{"compound": "ZrSSe-GaSe heterobilayer in AbbA BcA stacking with ZrSSe uppermost, its Se atoms at the interface, Zr in the middle and S outermost", "system": "sites lettered from the bottom, anions in capitals, strained to a common lattice", "method": "rev-vdW-DF2", "remark": "not checked against measurements; sensitive to the choice of valence shells", "interlayer distance between facing atomic planes [Å]": 3.101}
{"compound": "bilayer of GaSe-type GaInS2 (S-Ga-In-S from the bottom) on ZrS2 in AbC AccA stacking", "system": "sites lettered from the bottom, anions in capitals, strained to a common lattice", "method": "optB86b-vdW", "remark": "not checked against measurements", "interlayer distance between facing atomic planes [Å]": 3.014, "change in electrostatic potential from the bottom vacuum to the top vacuum [mV]": -367.6, "interlayer shear phonon frequency with the layers treated as rigid [cm^-1]": 17.3, "interlayer breathing frequency ω_LB in the rigid-layer model [cm^-1]": 35.1}